DFT-PBEsol gives a (0 1 0) slab of BiSn2SbTe5 in Cm, monoclinic (6.2 Å thick layer) an ionization energy of 4.32 eV.

DFT-r2SCAN gives Ta replacing Hf (Ta_Hf) in ZrHfAsP in P-3m1, trigonal (1-in-8 replacement) a cell parameter a of 3.732 angstrom, a length of lattice vector c of 12.57 angstrom, a mean distance between the dopant and its 6 nearest neighbours of 2.627 angstrom and a volume change per atom of -0.716 %.

DFT-r2SCAN gives the (11-20) surface of VNiGa in P-6m2 (10.1 Å film) a nearest-neighbor distance averaged over all atoms of 2.433 angstrom, a slab thickness between the outermost nuclei of 8.579 angstrom and a shortest interatomic contact of 2.283 angstrom.

DFT-r2SCAN gives a (1 1 0) slab of AgPd4Ca5 in P4/mmm, tetragonal (7.4 Å thick layer) an E_vac − EF of 3.19 eV.

WC predicts that a (1 1 0) slab of CaSr6Ba2 in C2/m, monoclinic (10.8 Å thick layer) has a DOS within ~0.2 eV of EF of 1.546 states/eV per atom.

DFT-HSE06 gives a (11-20) slab of ZnO in R3m, rhombohedral (6.4 Å thick layer) a nearest-neighbor distance averaged over all atoms of 1.903 angstrom, a slab thickness between the outermost nuclei of 4.860 angstrom and a shortest interatomic contact of 1.856 angstrom.

r2SCAN+rVV10 gives a sheet of Bi2SbGaTe6 in Pm (1 layer) an ionization energy of 5.20 eV.

PET-OMat-S (machine-learned potential) predicts that ZrAuGa in Pnma has an atomic volume of 18.5 Å³/atom.

DFT-r2SCAN gives Nb5C2 in C2/c an atomic volume of 14.8 Å³/atom.

DFT-HSE06 predicts that a (1 0 0) slab of paramontroseite VO2 in Pnma, orthorhombic (9.3 Å thick layer) (remark: doubtful: it includes the strain energy of another functional's geometry) has a surface energy per unit area of 0.57 J m-2.

HSE12 predicts that the (110) surface of HgGeSe in Pmn21 (16.6 Å film) has a calculated Eg (direct) of 1.129 eV.

DFT-r2SCAN predicts that YSc2In2N5 in R3m has a cell parameter a of 3.310 angstrom and a length of lattice vector c of 39.74 angstrom.

PET-OMat-S (machine-learned potential) gives SrCaGa2 in Amm2 a ΔEf of -0.42 eV atom⁻¹.

HSE06+D3(BJ) gives AgC4N3 in Ima2, orthorhombic a calculated bandgap energy of 4.69 eV.

DFT-PBEsol gives a (1 1 0) slab of Al3NiCo2 in P4/mmm, tetragonal (8.0 Å thick layer) an E_vac − EF of 4.88 eV.

DFT-PBEsol predicts that YSc4AlN6 in C2/m has a ΔEf of -1.78 eV atom⁻¹.